Simulation summary

When an O atom (bonded to 2 Ga and 1 Zn; to 1 In, 2 Ga and 1 Zn without the defect; 2.93 Å from the defect) at an O vacancy (charge 0; the missing O was bonded to 2 In and 1 Zn; nearest metals In at 2.1 Å, In at 2.2 Å, Zn at 2.5 Å, Zn at 2.8 Å and Zn at 3.6 Å) in amorphous InGaZnO4 of low density (4.75 g/cm³) is calculated with LAK on r2SCAN geometries (remark: such values missed their lab check; a learned potential made the glass), the ¹⁷O quadrupolar coupling constant C_Q is 4.18 MHz.